## InGaZnO4 (R3m) with W on 25% of the In sites (3.1×10²¹ cm⁻³), crystal with Ga and Zn in separate layers, periodic array of neutral dopants, at the undoped r2SCAN lattice, no spin-orbit coupling
LAK on r2SCAN geometries results
remark: the same calculation in HSE06 missed its lab check; dopant states pin the Fermi level, so the carrier count is an estimate
EF − EV: 2.792 eV
doping-induced increase in optical bandgap: 0.811 eV

## ZnO (P63mc) with Ta on 2.08% of the Zn sites (8.8×10²⁰ cm⁻³), periodic array of neutral dopants, at the undoped r2SCAN lattice, site symmetry 3m, no spin-orbit coupling
LAK on r2SCAN geometries results
remark: the same calculation in HSE06 missed its lab check
EF − EV: 2.689 eV
doping-induced increase in optical bandgap: 1.342 eV
electron optical effective mass: 0.510 m_0
bare free-carrier plasmon energy: 1.54 eV

## InGaZnO4 (R3m) with Sb on 11.1% of the Zn sites (1.4×10²¹ cm⁻³), crystal with Ga and Zn in separate layers, periodic array of neutral dopants, at the undoped r2SCAN lattice, no spin-orbit coupling
TASK on r2SCAN geometries results
remark: the same calculation in HSE06 missed its lab check
EF − EV: 4.100 eV
doping-induced increase in optical bandgap: 1.444 eV
electron optical effective mass: 0.521 m_0
bare free-carrier plasmon energy: 1.90 eV

## Si3Ge (P-4m2) with As on 0.694% of the Si sites (2.5×10²⁰ cm⁻³), ordered alloy, periodic array of neutral dopants, site beside 2 Si and 2 Ge, at the undoped r2SCAN lattice, site symmetry mm2, no spin-orbit coupling
TASK on r2SCAN geometries results
remark: the same calculation in HSE06 missed its lab check; another form is close in energy, and other methods may prefer it; the sampled k-points may miss some valleys
EF − EV: 1.038 eV
electron optical effective mass: 0.448 m_0
bare free-carrier plasmon energy: 0.879 eV

## monoclinic β-Ga2O3 (C2/m) with 2.5% of the Ga atoms replaced by Ta (9.5×10²⁰ cm⁻³), uncharged dopants in a regular array, each next to 6 oxygen atoms, r2SCAN lattice as before doping, SOC ignored
TASK on r2SCAN geometries results
remark: the same calculation in HSE06 missed its lab check
EF − EV: 5.058 eV
doping-induced increase in optical bandgap: 1.010 eV
electron optical effective mass: 0.464 m_0
bare free-carrier plasmon energy: 1.68 eV

## Si-doped InGaZnO4 (R3m, 6.25% of Ga sites, 7.7×10²⁰ cm⁻³), layered Ga/Zn ordering, periodically repeated neutral impurities, r2SCAN lattice of the pure host crystal, spin-orbit coupling not included
LAK on r2SCAN geometries results
remark: the same calculation in HSE06 missed its lab check
EF − EV: 2.952 eV
doping-induced increase in optical bandgap: 0.982 eV
electron optical effective mass: 0.394 m_0
bare free-carrier plasmon energy: 1.64 eV

## ZnO (P63mc) with F on 2.08% of the O sites (8.8×10²⁰ cm⁻³), periodic array of neutral dopants, at the undoped r2SCAN lattice, no spin-orbit coupling
TASK on r2SCAN geometries results
remark: the same calculation in HSE06 missed its lab check
EF − EV: 2.975 eV
doping-induced increase in optical bandgap: 1.026 eV
electron optical effective mass: 0.435 m_0
bare free-carrier plasmon energy: 1.67 eV

## cubic In2O3 (space group Ia-3) in which W replaces 3.12% of the In atoms (9.5×10²⁰ cm⁻³), charge-neutral periodic doping, site bonded to 6 oxygen atoms, cell fixed to the undoped r2SCAN lattice, dopant site symmetry 2, no spin-orbit interaction
HSE06 on r2SCAN geometries results
remark: this method missed its lab check; another form is close in energy, and other methods may prefer it
EF − EV: 3.764 eV
doping-induced increase in optical bandgap: 1.181 eV
electron optical effective mass: 0.380 m_0
bare free-carrier plasmon energy: 1.86 eV